Calculations on a Zn atom (bonded to 4 O at 1.95 to 2.00 Å) in amorphous Ga-Zn-O with Ga:Zn = 1:5 (defect-free, melt-quenched sample 3) with r2SCAN with semicore states (remark: such values missed their lab check; a learned potential made the glass) yield an electric quadrupole interaction constant C_Q(⁶⁷Zn) of -19.2 MHz.